r2SCAN+rVV10 on rescaled PBEsol geometries run on Fe [Im-3m], cleavage through a sheet of Ge on Fe sites in the (110) plane, 4.55 Ge per nm² or 1 per 4 primitive cells of the plane, neutral cell, cut between atomic planes 1.97 Å apart (remark: the same calculation in PBEsol missed its lab check) finished: change in relaxed work of separation per Ge atom (bulk-to-surface segregation energy, negative if embrittling) = -0.98 eV, change in relaxed work of separation ΔW_sep/W_sep,0 relative to the pure crystal = -11.8 %